Computed values

## reaction SiF3O⁺(g) → SiF3(g) + O⁺(g)
ωB97M-V//ωB97X-D3(BJ) results
remark: not checked against measurements; unsure, as CCSD(T) disagrees
dissociation energy at 0 K: 6.17 eV